[r2SCAN meta-GGA] Ca2F6Mn(01-11) slab (P-3m1): surface energy = 0.5 J/m2